Pd3AgCu2 in P-3m1, (10-10) surface, 9.4 Å film
functional: GGA-PBEsol
surface energy γ: 1.77 J/m2

Ag₈CdGa₆InSr₄ in I4̄2m
functional: GGA-PBEsol
cell volume per atom: 22.0 A^3/atom